Computed values

crystal, symmetry, system, method, remark, ¹⁷⁷Hf HFC principal value A_ii (lowest in magnitude) [MHz], ¹⁷⁷Hf HFC principal value A_ii (second largest in magnitude) [MHz], ¹⁷⁷Hf principal hyperfine coupling constant (largest in magnitude) [MHz]
Hf1 O4 Zr1, "Pc, monoclinic", "complex of yttrium at the zirconium position and aluminum at the hafnium position, polar orthorhombic phase, Hf and Zr in alternate (001) planes, charge -1, spin 1/2, about C1 symmetry, nucleus: Hf with 7 O at 2.03 to 2.28 Å, 4.63 Å from the atom with the most spin", hybrid DFT (HSE06), this charge is never the stable one; the isotropic part lacks core polarization, 2.47, 2.51, 4.58
Hf1 O2, "Pca2₁, orthorhombic", "complex of tantalum at the hafnium position and silicon at the hafnium position, charge -2, spin 1/2, about C1 symmetry, nucleus: Hf with 7 O at 2.05 to 2.30 Å, 3.47 Å from the atom with the most spin", hybrid DFT (HSE06), hardly checked against measurements for such a metal; the electron may be partly the host's own; the isotropic part lacks core polarization, 11.0, 11.6, 12.1